* rhombohedral AuNaC2N2 [R-3]: LDA calculated lowest direct bandgap 1.305 eV
* CdSnO2 [I4mm], on the lattice of MgSnO2: HSE06 calculated lowest direct bandgap 1.839 eV
* orthorhombic ordered Sn0.5Si0.5O2 [Cmmm], +0.75% biaxial strain in the (001) plane: PBEsol calculated lowest direct bandgap 1.952 eV
* zinc-blende CdS [F-43m], -2% biaxial strain in the (001) plane: HSE06 calculated lowest direct bandgap 2.183 eV; vs measured: unstrained CdS (sphalerite, F-43m): band gap 2.4 eV